First-principles data

Hf2NbSi2Ge (Cmmm), on the lattice of Hf2VSi2Ge / LDA / calculated band gap E_g: 0.0 eV